Calculated properties

Task: estimate the r²SCAN result for amorphous Al50Li25Si13P12 oxide (remark: a learned potential made the glass).
Answer: dielectric constant κ (static) 7.234

Q: What does r2SCAN+rVV10 give for a-HfO2–Al2O3–TiO2 (61.4 mol% HfO2, 20.5 mol% Al2O3, 18.1 mol% TiO2) (remark: a learned potential made the glass; this method failed its lab check; its conductivities tend to be low)?
A: The thermal conductivity at 600 K from Allen-Feldman theory is 1.14 W/(m K).